First-principles data

compound, case, method, "length of the O–Y bond formed in the reaction, in the product geometry [Å]", "length of the H–O bond formed in the reaction, in the product geometry [Å]"
bare bixbyite Y2O3(111), "ligand transfer O* + Hhfac → O-H* + hfac*, which hands hfac to a top Y atom (originally bonded to 5 O), 1.94 nm² cell", r2SCAN+rVV10, 2.62, 0.96